Computed values

| compound | symmetry | system | functional | remark | result |
|---|---|---|---|---|---|
| VGeO4 | I4_1md, No. 109 | (110) surface, 8.9 Å slab | LDA+U | - | electron affinity 5.83 eV |
| SiTe (silicon monotelluride) | C2, No. 5 | ultrathin sheet, thickness 1 layer | HSE06+D3 | - | electron affinity 3.46 eV |
| Cs2K2CdP2 | R-3m | (11-20) surface, 14.4 Å film | SevenNet-0 (machine-learned potential) | - | surface energy γ 0.18 J/m^2 |
| Ti10BC5Si4 | P2/m, No. 10 | - | LDA | doubtful: it includes the strain energy of another functional's geometry | E_f -0.85 eV atom⁻¹ |
| D022 VPt3 | - | iron dopant on a vanadium site, 1-in-9 replacement | PBEsol | - | near-Fermi-level density of states (DOS, window half-width ≈ 0.4 eV) 0.981 states/eV per atom; spin polarisation of the electronic states near the Fermi level 7.64 %; net spin magnetic moment per cell 6.212 μB; maximum local spin moment 3.178 μB |
| SrMgPd4Sn2 | R-3m | (11-20) surface, 6.8 Å film | HSE06 | doubtful: it includes the strain energy of another functional's geometry | surface energy γ 0.92 J/m^2 |
| RbCrSe2 | R-3m | (11-20) surface, 3.8 Å film | r²SCAN+rVV10 | - | E_vac − EF 3.49 eV |
| LiCd2GaTe4 | I-42m, No. 121 | - | PET-MAD-S 1.6 (machine-learned potential) | - | cell volume per atom 32.5 Å^3/atom |
| LaTiO3 (lanthanum titanium trioxide) | R-3c, No. 167 | nitrogen dopant on an oxygen site, 1-in-18 replacement | LDA | doubtful: it includes the strain energy of another functional's geometry | energy of substitution 1.96 eV |
| LiRuO3 | P2_1/m, No. 11 | (001) surface, 7.1 Å slab | LDA | doubtful: it includes the strain energy of another functional's geometry | surface energy γ 1.11 J/m^2 |
| HfTiSb | P4/nmm, No. 129 | neutral hafnium-site vacancy, 24 atoms/cell | LAK | - | near-Fermi-level density of states (DOS, window half-width ≈ 0.4 eV) 0.662 states/eV per atom |
| CoNi2InSb | P-6m2, No. 187 | tin dopant on an indium site, 1-in-6 replacement | PBEsol | - | lattice parameter along the a axis 4.124 angstrom; unit-cell parameter c 5.116 angstrom; avg. dopant–NN distance (8 neighbors) 2.648 angstrom; ΔV/V (per-atom volumes) -0.091 % |
| Y5ZrN6 | C2/m, No. 12 | oxygen dopant on a nitrogen site (site 1 of 2), 1-in-18 replacement | optPBE-vdW | - | near-Fermi-level density of states (DOS, window half-width ≈ 0.4 eV) 0.162 states/eV per atom |
| MnSe (manganese selenide) | P6_3/mmc, No. 194 | (11-20) surface, 9.4 Å slab | PET-OMat-S (machine-learned potential) | not the ground state | surface energy γ 0.50 J/m^2 |
| hexagonal Mn3Ga | - | tungsten dopant on a gallium site, 1-in-6 replacement | LDA | not the ground state | near-Fermi-level density of states (DOS, window half-width ≈ 0.4 eV) 1.265 states/eV per atom; spin polarisation of the electronic states near the Fermi level -11.03 %; net spin magnetic moment per cell 51.76 μB; maximum local spin moment 3.003 μB |
| Y3Ag2Si4 | C2/m | Sb substituting for Si (next to 2 Ag and 1 Si), 1 in 12 | optPBE-vdW | - | near-Fermi-level density of states (DOS, window half-width ≈ 0.4 eV) 0.378 states/eV per atom |